Task: estimate the rev-vdW-DF2 result for adsorbed N2H4 on bare Pt(111) (intact molecule, surface coverage 0.94 nm^-2).
Answer: shortest bond from adsorbate N to surface Pt 2.10 Å

Task: estimate the scalar-relativistic r²SCAN result for the Cu–Ga pair (neutral atoms, isolated) (lowest-energy state found, separate α and β spatial orbitals).
Answer: expectation value of S² (0.6 Å apart) 2.01, expectation value of S² (0.7 Å apart) 2.01, expectation value of S² (0.8 Å apart) 2.01, expectation value of S² (0.9 Å apart) 2.03, expectation value of S² (1 Å apart) 2.24 and expectation value of S² (1.1 Å apart) 2.01

Task: estimate the GGA-PBEsol result for Ba3Hf2O7 in the Ruddlesden-Popper structure ((001) film at +2% biaxial strain, space group Cmcm) (remark: not checked against measurements; functionals give different space groups).
Answer: lowest zone-center optical phonon (24-atom cell, no LO-TO splitting) 37 cm-1 and highest zone-center optical phonon (24-atom cell, no LO-TO splitting) 756 cm-1

Q: What does r²SCAN-D4//ωB97X-D3(BJ) give for the process SnOBr2(g) + e⁻ → SnBr2(g) + O⁺(g) + 2e⁻ (remark: not checked against measurements)?
A: The thermochemical threshold energy at 0 K is 16.24 eV.

Task: estimate the r²SCAN result for an O atom (bonded to 1 In, 1 Ga and 2 Zn at 1.83 to 2.32 Å) in InGaZnO4 with an amorphous structure (sample 4, generated by quenching, no defect introduced) (remark: such values missed their lab check; a learned potential made the glass).
Answer: quadrupole coupling C_Q of ¹⁷O -2.79 MHz and field-gradient asymmetry η 0.87

Q: What does ωB97M-V/SMD//B3LYP-D4 give for GaCl2(H2O)–PH2 in an aqueous environment (unreacted, with the bond to be attacked shown as a dash)?
A: The Ga-P Wiberg bond order (bond to the leaving group) is 0.96, the intrinsic atomic orbital charge on the central Ga is 0.80 e, the intrinsic atomic orbital charge on the leaving P is -0.18 e, the HOMO energy is -9.370 eV and the LUMO energy (may be a diffuse state) is 0.410 eV.

Q: What does PBE0-D3(BJ) give for gaseous Al(N(CH3)2)2(MeCp)?
A: The shortest Al-C distance (centre to ligand) is 2.189 Å, the longest Al-C distance (centre to ligand) is 2.373 Å, the Al-N distance (centre to ligand) is 1.80 Å, the intrinsic atomic orbital charge on the central Al is 1.21 e and the Bader charge on the central Al is 2.44 e.

Task: estimate the scalar-relativistic r²SCAN result for the Na–Ti pair (neutral atoms, isolated) (lowest state found, E_int/V_nn, with V_nn the nuclear repulsion energy) (remark: not checked against measurements).
Answer: screening function (0.125 Å apart) 0.427, screening function (0.15 Å apart) 0.373, screening function (0.2 Å apart) 0.285, screening function (0.25 Å apart) 0.223, screening function (0.3 Å apart) 0.180 and screening function (0.35 Å apart) 0.150

Task: estimate the r²SCAN+rVV10 result for one W atom on free-standing monolayer 1H-WS2 with one W vacancy (remark: this method missed its lab check).
Answer: binding energy (at its deepest site, against the free atom, positive if bound) 15.22 eV, energy relative to bulk W (at its deepest site) -6.86 eV and energy relative to an adatom on the pristine sheet (at its deepest site) -13.79 eV

Task: estimate the rev-vdW-DF2 result for the band of the torsion of CH3 bonded to N (mixed with the rock of CH3 bonded to N; one mode per cell) at the reacting site before the step O-H* + O-Hf(C5H5)(NMe2)2* → (O)2Hf(C5H5)(NMe2)* + HNMe2 (earlier: HfCp(NMe2)3 binds at O-H and loses NMe2 as HNMe2) on amorphous SiO2 with 4.1 OH per nm² (1.5 nm² cell) (remark: such values missed their lab check in r2SCAN+rVV10; one small patch, and a learned potential made the glass).
Answer: harmonic wavenumber 327 cm-1

Q: What does RPBE + a wind-force scattering model give for the migration of a lattice Cu atom into a neighboring V_Cu site in AlCu3 (space group Pmmn, orthorhombic) (jump between Cu Wyckoff positions from 2b to 4e, length 2.57 Å, fractional displacement (-0.5, -0.25, 0.17), lattice parameter a smaller than b) (remark: the same calculation in r2SCAN missed its lab check)?
A: The electron-wind coefficient K, the wind's effective charge times the resistivity (negative if pushed along the electron flow) (current along the jump) is -71 μΩ cm.

Q: What does r²SCAN ΔSCF on r²SCAN+rVV10 geometries give for an N atom (in C2H6NSi; bonded to 2 C and Si) of reacted SiH3(NMe2) (split into C2H6NSi (on Ru) and 3 × H (on Ru)) on clean Ru(0001) (surface coverage 0.99 nm⁻²) (remark: not checked against measurements; other products may be lower)?
A: The core-level N 1s binding-energy shift (relative to N bonded to 2 C and Si in gaseous SiH3(NMe2), after adding the adsorbate-free surface's work function) is -0.92 eV, the initial-state part of the N 1s shift (relative to N bonded to 2 C and Si in gaseous SiH3(NMe2), after adding the adsorbate-free surface's work function) is 1.53 eV and the final-state (screening) part of the N 1s shift (relative to N bonded to 2 C and Si in gaseous SiH3(NMe2), after adding the adsorbate-free surface's work function) is -2.45 eV.

Task: estimate the r²SCAN+rVV10 result for the reaction Si-F + H2O → Si-OH + HF of one molecule with one Si-F bond in amorphous silicon oxyfluoride (SiOF) whose F atomic fraction is 7% (represented by Si36F8O68) (at one 1.58 Å bond picked for a low transition state, with the attacked Si bonded to 1 F and 3 O, and the leaving F to 1 Si, with the molecule beside it, before it reacts) (remark: the glass is a bond-switching model).
Answer: distance from the attacked Si to the leaving F 1.70 Å, distance from the attacked Si to the molecule's O 1.83 Å, distance from the molecule's O to the transferred H 0.97 Å and distance from the leaving F to the transferred H 2.01 Å

Task: estimate the r²SCAN+rVV10 result for polar orthorhombic (Pca21) HfO2 with Y on 6.25% of the cation sites and compensating vacancies on 1.56% of the O sites ((001) film at +3% biaxial strain, one quasi-random Hf30Y2O63 cell, single domain, axis 1 the long one and 3 along the polarization as counted from fluorite) (remark: not checked against measurements).
Answer: piezoelectric constant e33 -2.55 C/m², piezoelectric constant e31 -4.24 C/m², piezoelectric constant e32 -2.30 C/m², piezoelectric constant e15 -0.81 C/m² and piezoelectric constant e24 0.21 C/m²

Task: estimate the r²SCAN+rVV10 on rev-vdW-DF2 geometries result for one Co atom on free-standing pristine monolayer 1H-TaS2 (remark: not checked against measurements; assumes that the spin changes freely; noisy, as this method makes the sheet falsely magnetic).
Answer: barrier to pass through the sheet from where it lands 2.46 eV

Task: estimate the PBE0-D3(BJ) result for the gas-phase reaction Sn(vinyl)Cl3 → SnHCl3 + C2H2.
Answer: magnitude of the transition state's imaginary frequency 1029 cm-1, C-H distance in the transition state (breaking bond) 1.647 Å, Sn-C distance in the transition state (breaking bond) 2.336 Å and Sn-H distance in the transition state (forming bond) 1.812 Å